According to DFT-r2SCAN, Cl_i at the core of the undissociated screw dislocation in Si in Fd-3m (Burgers vector 1/2⟨110⟩, line along ⟨110⟩, core structure: glide set, reconstructed with a double period, one defect per 15.4 Å of line) has a nearest-neighbour distance of Cl in the bulk, charge state +1 of 2.14 angstrom and a Löwdin charge of Cl in the bulk, charge state +1 of 0.00 e.